Simulation summary

PBEsol on r2SCAN+rVV10 geometries run on freestanding ZrO₂ membrane with (010) faces and 6 cation layers, derived from the polar oIII polymorph (Pca2_1), 27 Å² surface cell with 1 O chemisorbed on each side in a peroxide configuration, polar along [001] (remark: not checked against measurements) finished: specific surface energy (mean of both faces, relative to the crystal and free O2 at 0 K) = 1.78 J/m^2, total energy referenced to the bulk monoclinic (P21/c) crystal and isolated O₂ molecules at T = 0 K = 548.3 meV per cation, E(parent bulk) − E(monoclinic P21/c bulk) = 52.3 meV per cation, oxygen adsorption energy E_ads per adatom in the peroxo configuration, with respect to the clean film and O₂ (exothermic if negative) = 0.116 eV, absolute difference in E_vac between the top and bottom surfaces = 0.00 eV
HSE06 on r2SCAN+rVV10 geometries run on unsupported 5-cation-layer HfO₂ (110) slab cleaved from the tetragonal P42/nmc phase, indexed with a = 3.6 Å, b = 3.6 Å, c = 5.2 Å, no adsorbates, symmetry imposed (remark: not checked against measurements; keeps its phase only while its symmetry is held) finished: specific surface energy (mean of both faces) = 1.95 J/m^2, energy above the bulk monoclinic (P21/c) polymorph = 787.6 meV per cation, absolute difference in E_vac between the top and bottom surfaces = 0.00 eV
r2SCAN+rVV10 run on unsupported (100) thin film of I41/amd anatase TiO₂ with a thickness of 8 metal-atom layers, 2×1 cell, with 4 × (O replaced by 2 F) on each face per 72 Å² cell (remark: not checked against measurements) finished: specific surface energy (mean of both faces, relative to the crystal and free HF and H2O at 0 K) = -0.49 J/m^2, energy of the exchange reaction between the bare film and HF, evolving H₂O, per O replaced by 2 F (negative if exothermic) = -1.636 eV, absolute difference in E_vac between the top and bottom surfaces = 0.00 eV, ionisation energy change ΔIE from the bare film (bulk band-edge reference, two-face average) = 2.29 eV
r2SCAN+rVV10 run on free-standing (100) slab of monoclinic (P21/c) Hf₀.₅Zr₀.₅O₂ with 6 cation layers, Hf and Zr alternating plane by plane, 2 surface O swapped one-for-one for NH on each side of a cell of area 27 Å² (remark: not checked against measurements) finished: specific surface energy (mean of both faces, relative to the crystal and free NH3 and H2O at 0 K) = 3.08 J/m^2, energy measured from bulk monoclinic (P21/c) and reservoirs of free NH₃ and H₂O at 0 K = 877.9 meV per cation, ΔE per O → NH substitution vs. the bare slab (NH₃ in, H₂O out, negative if favorable) = 0.866 eV
r2SCAN+rVV10 run on a free-standing (10-10) film of 6 cation layers cut from wurtzite (P63mc) ZnO, at -2% biaxial strain, bare (remark: not checked against measurements) finished: specific surface energy (mean of both faces, relative to the equally strained crystal) = 1.40 J/m^2, energy relative to the bulk wurtzite (P63mc) phase without strain = 245.9 meV per cation, energy of the equally strained crystal that it was cut from relative to the bulk wurtzite (P63mc) phase without strain = 10.4 meV per cation, absolute difference in E_vac between the top and bottom surfaces = 0.02 eV
rev-vdW-DF2 run on ScSi(021) slab [Cmcm], outer planes as cut: Sc/Sc/Si/Si at depths of 0.0/0.2/1.3/1.8 Å, axes: 4.0 × 9.9 × 3.7 Å (remark: not checked against measurements) finished: specific surface energy (at mid-range chemical potentials) = 2.04 J/m^2, specific surface energy (Si-poor limit) = 1.68 J/m^2, specific surface energy (Si-rich limit) = 2.40 J/m^2
one-shot HSE06 on r2SCAN+rVV10 orbitals and geometries run on freestanding corundum-type Ga₂O₃ (α phase, R3̄c) nanosheet with (011̄2) faces and a thickness of 7 cation layers, Miller indices referred to a 5.0 × 5.0 × 13.4 Å cell, clean surface (remark: not checked against measurements) finished: specific surface energy (mean of both faces) = 1.54 J/m^2, energy relative to the bulk β (C2/m) phase = 438.0 meV per cation, energy of the crystal that it was cut from relative to the bulk β (C2/m) phase = 72.4 meV per cation
RPBE//rev-vdW-DF2 run on Pd2Si [P-62m], (20-21) surface, outer planes as cut: Pd/Pd/Si/Pd at depths of 0.0/0.6/0.7/1.0 Å (remark: not checked against measurements) finished: specific surface energy (at mid-range chemical potentials) = 1.18 J/m^2
optB88-vdW//rev-vdW-DF2 run on CuAl(100) slab [C2/m], outer planes as cut: Al/Al/Cu/Cu at depths of 0.0/0.3/1.2/1.3 Å, axes: 12.1 × 4.1 × 6.9 Å (remark: not checked against measurements) finished: specific surface energy (at mid-range chemical potentials) = 1.42 J/m^2
RPBE on rescaled PBEsol geometries run on TiN [Fm-3m], (553) surface, unreconstructed, vicinal to N-ended (111), second lowest-energy edge termination in PBEsol at midway chemical potentials, whose least coordinated atom is N with 2 neighbours, with 0.33 more N atoms per period than the crystal and its terraces would have (remark: not checked against measurements; a single point with large forces left, so relaxing it would change the energy; may include a rearrangement that the flat terrace's cell can't make) finished: specific surface energy (chemical potentials midway between the pure elements' limits) = 3.73 J/m^2
r2SCAN+rVV10 run on free-standing (01-11) film of 6 cation layers cut from hexagonal (P-3m1) La2O3, Miller indices referred to a 3.9 × 3.9 × 6.1 Å cell, 2×1 surface cell, 3 H₂O adsorbed per 55 Å² cell on each surface (remark: this method missed its lab check) finished: specific surface energy (mean of both faces, relative to the crystal and free H2O at 0 K) = -0.33 J/m^2, total-energy change on adsorption per H₂O added to the pristine slab (negative if stabilizing) = -1.432 eV
DFT-PBEsol run on Ir [Fm3̄m], (3 1̄ 1) face, unreconstructed (100) vicinal (remark: not checked against measurements) finished: specific surface energy = 3.33 J/m^2
rev-vdW-DF2 run on CoSi(100) slab [P2₁3], outer planes as cut: Co/Si/CoSi/Co at depths of 0.0/0.1/0.9/2.2 Å (remark: not checked against measurements) finished: specific surface energy = 2.16 J/m^2
rev-vdW-DF2 run on RuAl [Pm-3m], (210) surface, outer planes as cut: Ru/Al/Ru/Al at depths of 0.0/0.7/1.3/2.0 Å (remark: not checked against measurements) finished: specific surface energy (at mid-range chemical potentials) = 3.21 J/m^2, specific surface energy (Al-poor limit) = 3.13 J/m^2, specific surface energy (Al-rich limit) = 3.30 J/m^2
optB88-vdW//rev-vdW-DF2 run on WAl₅(0001) slab [P6₃22], outer planes as cut: Al3/Al2W/Al3/Al2W at depths of 0.0/2.2/4.4/6.6 Å (remark: not checked against measurements) finished: specific surface energy (at mid-range chemical potentials) = 1.23 J/m^2
LDA on r2SCAN+rVV10 geometries run on freestanding corundum-type Al₂O₃ (α phase, R3̄c) nanosheet with (112̄0) faces and a thickness of 6 cation layers, indices w.r.t. 4.8×4.8×13.0 Å cell, O swapped for 2 F on both sides, 2× per side per 36 Å² (remark: not checked against measurements) finished: specific surface energy (mean of both faces, relative to the crystal and free HF and H2O at 0 K) = 0.00 J/m^2, energy relative to the bulk α (corundum, R-3c) phase and free HF and H2O at 0 K = -0.6 meV per cation, energy of the exchange reaction between the bare film and HF, evolving H₂O, per O replaced by 2 F (negative if exothermic) = -2.670 eV, absolute difference in E_vac between the top and bottom surfaces = 0.00 eV